Computed values

AgV2O6 (P-1), species: CO, start: crystal by r²SCAN+U (remark: the crystal is unstable) → −ΔE_rxn for CO uptake 3.72 eV per molecule